compound  symmetry  theory  theoretical minimum direct band gap [eV]  theoretical E_gap with SO coupling [eV]  ρ [g/cm^3]  energy relative to competing phases [meV per atom]
Al2TeO6  P42/mnm  HSE06  4.41  4.41  5.35  -124